With r2SCAN meta-GGA, we obtain for Sr₁₇Ge₆N₁₄ (P-1) a mean atoms-in-molecules (AIM) charge on Sr of 1.40 e, a mean atoms-in-molecules (AIM) charge on Ge of 0.29 e and a mean atoms-in-molecules (AIM) charge on N of -1.83 e.